Calculated properties

crystal, symmetry, case, theory, remark, result
Mg3Ag3Zn2(100), Immm, 5.0 Å thick, DFT-PBEsol, -, γ_surf 1.2 J/m²
Ca2BiF, P4/nmm, -, DFT-HSE06, -, theoretical energy band gap 1.5 eV
Sn3Ge2SiN8, R3m, "neutral V_N (site 4 of 4), vs. pure elements, 56 atoms/cell", MACE-MPA-0 (machine-learned potential), -, formation enthalpy 1.4 eV
CsCO3(11-20), R-3c, 5.9 Å thick, PBEsol+D3, -, theoretical energy band gap 0.0 eV
ErCuSi, P63/mmc, "neutral Si-on-Cu antisite, 24-atom cell, from the pure elements", PET-OMat-S (machine-learned potential), -, formation enthalpy 0.0 eV
CsPd2F5, C2/m, "neutral F_i, vs. pure elements, 32 atoms/cell", PET-MAD-S 1.6 (machine-learned potential), -, formation enthalpy -1.5 eV
Pt3CuAl6(11-20), P3m1, 8.4 Å thick, PET-OMAD-S (machine-learned potential), -, γ_surf 1.4 J/m²
MgTa2O6, P42/mnm, "Ge substituting for Mg, 1 in 4", DFT (LDA), doubtful: it includes the strain energy of another functional's geometry, ΔE_sub 4.7 eV
Rb5H3Cl2, C2/m, -, DFT-PBEsol, -, electron band mass 0.67 mₑ
Hg3Zn3Se4Te2, Cm, "neutral Zn_i, periodic cell with 36 atoms", DFT-HSE06, -, maximum host-atom displacement 2.797 Å
Au8Al, C2/m, "neutral V_Au (site 1 of 3), Au-rich environment, 27 atoms per supercell", DFT-HSE06, doubtful: it includes the strain energy of another functional's geometry, formation enthalpy 0.3 eV
SrMg2Ag2Sn2(10-10), R-3m, 4.1 Å thick, DFT-HSE06, doubtful: it includes the strain energy of another functional's geometry, γ_surf 0.8 J/m²
MgMnIn4Se3S5, Cm, -, DFT-HSE06, -, maximum spin magnetic moment on a single atom 4.475 μB
AuAg, P-6m2, -, DFT-PBEsol, -, N(E) within ~0.4 eV of EF 0.284 states/eV per atom
BaScO3, Pm-3m, "In_Sc, 1 in every 8 substituted", DFT-HSE06, -, N(E) within ~0.4 eV of EF 0.736 states/eV per atom
Bi3Sb3S2Te7, P1, "isolated sheet, number of layers: 1", r²SCAN+D4, doubtful, CBM depth below vacuum 4.2 eV
PtTeS4, P-1, -, BEEF-vdW, doubtful: it relaxed to a cell whose proportions differ from the given one's by over 8%, theoretical energy band gap 0.3 eV
Ca4Cu2S3O3, C2, -, MACE-MPA-0 (machine-learned potential), -, formation energy per atom -1.8 eV atom⁻¹
BaMgAsH, P4/nmm, -, revPBE0, -, theoretical largest gap near EF 2.718 eV; theoretical highest occupied to lowest unoccupied eigenvalue gap 2.718 eV
CsTl2NbTe4(100), I-42m, 12.3 Å thick, optB88-vdW, doubtful: it includes the strain energy of another functional's geometry, γ_surf 0.3 J/m²
Ti3FePd12, P-6m2, "neutral V_Pd (next to 2 Fe, 8 Pd and 2 Ti), vs. pure elements, 48 atoms/cell", MS0, doubtful: it includes the strain energy of another functional's geometry, formation enthalpy 2.0 eV
TaW3Se5Te3, Pm, -, r²SCAN+rVV10, -, N(E) within ~0.4 eV of EF 0.273 states/eV per atom
Pd3AuBi6Sb2, R-3, "Ag substituting for Au, 1 in 4", HSE03, -, N(E) within ~0.4 eV of EF 0.399 states/eV per atom
9R elemental lithium(0001), -, 7.4 Å thick, TASK, -, N(E) within ~0.2 eV of EF 0.443 states/eV per atom